First-principles data

Pd2CaSr2 (Immm, no. 71); r2SCAN meta-GGA (remark: metallic, and in good metals electrons carry most of the heat); bulk/shear modulus ratio: 2.56; longitudinal speed of sound: 3.21 km/s; transverse acoustic velocity: 1.63 km/s; average speed of sound: 1.82 km/s; θD: 176 K; minimum phonon thermal conductivity: 0.38 W m-1 K-1
VMg5O6 (C2/m, no. 12); HSE06 hybrid DFT; maximum magnitude of the atomic-sphere moment μ(V): 2.23 Bohr magnetons
TlMgGaF6 (Imma); r2SCAN meta-GGA; splitting of the top two valence bands: 0.00 eV
K2Cu(SeO4)2·6H2O Tutton's salt; HSE06 hybrid DFT; maximum magnitude of the atomic-sphere moment μ(Cu): 0.80 Bohr magnetons
GaBa4SbO8 (Cmmm, no. 65); r2SCAN with spin–orbit coupling; energy separation of the spin-split valence bands: 0.00 meV; spin-splitting parameter α of the valence band: 0.00 eV Å; conduction band spin-splitting energy: 0.00 meV; spin-splitting parameter α of the conduction band: 0.00 eV Å
K2Sc2HfSe6 (C2/m); r2SCAN+rVV10; mh* along a: 0.37 m0; hole effective mass along [010]: 0.37 m0; hole effective mass mh* normal to the (001) plane: 11 m0
MnPbKBr5 (C2/c, no. 15); r2SCAN+U+rVV10; effective electron mass at 5° to the ab-plane normal: 2.0 m0; electron effective mass at 5° from the a axis: 3.4 m0; electron effective mass along b: 3.8 m0
FeW2Cl10 (C2/c); r2SCAN+U+rVV10; formation energy per atom: -1.04 eV per atom